| crystal | space group | method | result |
|---|---|---|---|
| Ag₃CoF₇ | No. 1 | r2SCAN+U | energy above hull 12 meV/atom; density 5.69 g/cm³ |
| CrNi3Pd4 | C2/m | r²SCAN | energy above hull 85 meV/atom; cohesive energy 4.23 eV/atom; states at Fermi level 1.03 per eV per atom; unenhanced Sommerfeld coefficient 19.36 mJ/(mol K²); density 10.19 g/cm³ |
| Mg₃Ir₃CuGa₂ | No. 189 | r²SCAN | energy above hull 89 meV/atom |
| VCrAl | I4mm | r²SCAN | energy above hull 24 meV/atom |
| Ho3Pt | Pnma | r²SCAN | energy above hull 3 meV/atom |
| In7Sn5 | Pmm2 | r²SCAN | energy above hull 109 meV/atom |
| Mg₂In₃Sn | No. 69 | r²SCAN | energy above hull 54 meV/atom |
| Y₃RhN | No. 63 | r²SCAN | energy above hull 109 meV/atom; cohesive energy 5.59 eV/atom; states at Fermi level 0.38 per eV per atom; unenhanced Sommerfeld coefficient 4.55 mJ/(mol K²); density 6.25 g/cm³ |